Q: What does r2SCAN+rVV10 give for monoclinic Cu₂SiS₃ in Cc, No. 9?
A: The D_calc is 4.04 g/cm3, the decomposition energy (negative if stable) is 3 meV per atom and the cohesive energy per atom is 4.27 eV per atom.
In experiments on Cu2SiS3 (Cc), the density is 3.63 g/cm³ (low-temperature).

Q: What does r2SCAN+rVV10 give for RbI₇ in P2₁/c, No. 14 (NM calculation)?
A: The D_calc is 4.54 g/cm3 and the cohesive energy per atom is 1.78 eV per atom.